When the band of the rock of CH2 bonded to C and N (mixed with the rock of CH3 bonded to C; rock of CH3 bonded to N; the higher in wavenumber of 2 such; one mode per cell) at the reacting site after the step N-H* + Hf(NEtMe)4 → N-Hf(NEtMe)3* + HNEtMe on alpha-cristobalite SiO$_2$ (101) surface carrying 4.9 × 10¹⁴ NH$_2$/cm² (1.6 nm² cell) is calculated with r²SCAN+rVV10 (remark: such values missed their lab check in r2SCAN+rVV10; one of several forms of this termination; the product may have lower forms), the vibrational frequency in the harmonic approximation is 1164 cm-1.
We ran r²SCAN+rVV10 on the band of the symmetric Sn-H stretch of SnH3 bonded to Ge (one mode per cell) at the reacting site after the step SnH4(g) → SnH3* + H* (at the two atoms of one dimer (bare Ge and bare Ge)) on otherwise hydrogen-saturated 2×1 silicon (001) surface (2.4 nm² cell) (remark: the product may have lower forms) and found that its vibrational frequency in the harmonic approximation is 1897 cm-1, its band position with Morse anharmonic correction is 1833 cm-1 and its ω$_{harm}$ (D in place of H) is 1344 cm-1.